With r²SCAN+U, we obtain for triclinic K4MnMo3O12 in P-1 a dE_g/dP of -112 meV/GPa, a theoretical band-gap deformation potential dE_g/d ln V of 2.85 eV, a theoretical slope of the minimum direct gap vs. ln(V/V0) of 2.89 eV, a d ln μ/d ln V of the magnetic moment μ of 0.02 and a K of 25.5 GPa. Calculations on trigonal EuZn2P2 in P-3m1 with DFT (r2SCAN) yield a shear modulus of 46.9 GPa, a Young's modulus E of 116 GPa, a Poisson ratio of 0.23, a ρ_calc of 5.82 g/cm^3, a K of 71.5 GPa and an elastic anisotropy (universal index) of 0.25. With r²SCAN+U, we obtain for monoclinic SmMnTeO6 in Cc a net moment of the non-4f electrons of 4 μB per formula unit and a magnetization excluding 4f moments of 0.40 T. With DFT (r2SCAN), we obtain for Na2BaMg(PO4)2 in P-3m1 a P–O nearest-neighbor distance of 1.53 Å, a Mg–O nearest-neighbor distance of 2.06 Å, a Na–O nearest-neighbor distance of 2.38 Å and a Ba–O nearest-neighbor distance of 2.76 Å.